First-principles data

At the rev-vdW-DF2 level, Ni1 Si1 Zr1 (Imma) shows a formation energy from the elements of -0.73 eV atom⁻¹.

At the r²SCAN+rVV10 level, Au1 Co1 Sr4 (P4/mmm) shows a formation energy from the elements of 0.00 eV atom⁻¹.

At the hybrid DFT (HSE06) level, Li3As (Fm-3m) shows a formation energy from the elements of -0.79 eV atom⁻¹. Experimentally, Li3As (P63/mmc) has a formation enthalpy of -340 kJ/mol.

According to optB88-vdW, F2 Pt1 S6 (C2/m) has a formation energy from the elements of -0.63 eV atom⁻¹.

According to DFT (r2SCAN), Ca3AsBr3 (Pm-3m) has a formation energy from the elements of -2.13 eV atom⁻¹.

According to PET-OMAD-S (machine-learned potential), Cu1 Ga4 In1 Se8 (P-42m) has a formation energy from the elements of -0.52 eV atom⁻¹.

According to vdW-DF2, NaAlP2Se6 (C2) has a formation energy from the elements of -0.47 eV atom⁻¹.

According to DFT (LDA), Ni1 P1 Sr2 (Amm2) has a formation energy from the elements of -0.66 eV atom⁻¹.

According to TM, ordered Hg0.25Mg0.75Te (Amm2) has a formation energy from the elements of -0.64 eV atom⁻¹.

According to SevenNet-0 (machine-learned potential), Mg1 S6 Sr5 (C2/m) has a formation energy from the elements of -1.97 eV atom⁻¹.

According to DFT (r2SCAN), Au2 Bi3 Ca6 Cu1 (Immm) has a formation energy from the elements of -0.79 eV atom⁻¹.

According to SOGGA, CsK2Na2H5 (C2/m) (remark: doubtful: it includes the strain energy of another functional's geometry) has a formation energy from the elements of -0.12 eV atom⁻¹.